{"compound": "hexagonal TiMoTe₄", "space_group": "P-6m2", "system": "(0001) biaxial strain, ε∥ = +2.4%, ε⊥ = 0", "method": "rVV10", "D(E) averaged from about 0.2 eV below to about 0.2 eV above EF [states/eV per atom]": 0.321, "elastic strain energy [meV per atom]": 11.30, "average in-plane stress (σxx + σyy)/2 (tensile > 0) [GPa]": 2.734}